Computed values

According to r²SCAN, a self-supporting film (orientation (001), thickness 1.29 nm) of diplatinum silicide (space group No. 139) (9 atomic layers, both faces Si-terminated) (remark: this method missed its lab check on elements' work functions) has a Φ of 5.01 eV.